Simulation summary

Calculations on the etch step (*O)SiF3 + H(g) → *OH + SiF3(g) (H• breaking the last Si-O back bond, from the O side; once the site has reacted with 1 HF) on amorphous SiO2 with an areal fluorine density of 4.1 atoms/nm² (site Si initially bonded to F (1.56 Å), F (1.57 Å), F (1.57 Å) and O (1.61 Å), breaking the 1.61 Å bond, 1.45 nm² cell) with r²SCAN+rVV10 (remark: one edge is a state of the slab's back; one patch of a glass that a learned potential made; one site of one small amorphous model; the surface is metastable, as it has a lower form) yield a highest occupied level of the slab relative to the vacuum level before reaction of -8.87 eV, a lowest unoccupied level of the slab relative to the vacuum level before reaction of -2.41 eV, a slab HOMO energy vs. vacuum after reaction, with any gas-phase product removed of -8.94 eV and a vacuum-referenced energy of the slab's lowest unoccupied state after reaction and desorption of any volatile product of -2.52 eV.